Calculations on the Cu interstitial (Cu_i) in monoclinic hafnium oxide (net spin 1 μB at charge +2 and 0 μB at charge +1) with DD-r²SCAN (remark: one vibration describes it poorly; the host also self-traps holes; such values missed their lab check) yield a 0 K emission peak width (FWHM) for capture of a VBM hole by the +1 charge state of 0.39 eV.
Calculations on an Os atom occupying a Si lattice site (Os_Si) in β-silicon nitride [P6_3/m, No. 176] (net spin 2 μB at charge +2 and 1 μB at charge +1) with HISS (remark: the spin is unsure; such values missed their lab check) yield a full width at half maximum of the emission band at 0 K for electron capture at charge +2 of 0.56 eV.
Calculations on a Be atom occupying a C lattice site (Be_C) in 4H-silicon carbide [P6_3mc, No. 186] (on the quasi-cubic site of C, net spin 0 μB at charge +4 and 1 μB at charge +3) with DD-r²SCAN (remark: it has rearranged away from the named sites; an unsure charge correction; such values missed their lab check) yield a full width at half maximum of the emission band at 0 K for electron capture at charge +4 of 0.35 eV.
With DD-r²SCAN, we obtain for Re on Si's site in diamond cubic Si [Fd-3m] (net spin 2 μB at charge +1 and 1 μB at charge 0) (remark: such values missed their lab check) a full width at half maximum of the emission band at 0 K for electron capture at charge +1 of 0.11 eV.